Simulation summary

At the r²SCAN+rVV10 level, CaH2S2 in P-3m1 shows a lattice constant a of 4.339 Å, a lattice constant c of 5.820 Å, a density of 1.858 g/cm³ and a mean distance to the nearest neighbour of 1.643 Å.

According to r2SCAN, KYS2 in R-3m has an elastic constant C13 of 24.98 GPa, an elastic constant C33 of 77.08 GPa, an elastic constant C44 of 28.88 GPa, a Poisson's ratio (Hill average) of 0.232, a longitudinal speed of sound in a polycrystal of 5.353 km/s and a transverse speed of sound in a polycrystal of 3.164 km/s.

At the PBEsol+DMFT level, Sr2RhAl in R3m shows a largest lasting moment of a d shell in the paramagnet of 0.022 μB, a largest instantaneous moment of a d shell of 1.008 μB and a mass enhancement of the quasiparticles of 1.017.

According to HSE06, Sn2Te3 in R-3m (-1.5% biaxial strain in the (0001) plane) has a calculated band gap of 0.0 eV.